ordered Mg$_{0.4}$Cd$_{0.2}$Zn$_{0.4}$Se (No. 160), +1% biaxial strain in the (0001) plane / PBEsol (remark: doubtful) / static k value: 9.5
gallium mononitride (GaN) (No. 160), +1.6% biaxial strain in the (0001) plane / PBEsol / static k value: 11.0 [experimental value: unstrained GaN (wurtzite, P63mc): static permittivity 9]
MgRaPH (No. 156), -0.5% biaxial strain in the (0001) plane / r2SCAN / static k value: 14.1
BaC2 (C2/m), on the lattice of CaC2 / PBEsol (remark: doubtful: a control may not isolate what it is meant to, or may not be quite as described) / static k value: 9.8
Zn$_{3}$BeSeTe$_{3}$ (No. 25) / PBEsol / static k value: 10.9
Rb3AgF4 (Immm) / PBEsol / static k value: 7.5
indium orthoniobate (InNbO$_{4}$) (No. 216), on the lattice of YNbO4 / PBEsol / static k value: 4.5
yttrium cobalt hydride YCoH$_{6}$ (No. 166) / PBEsol / static k value: 37.2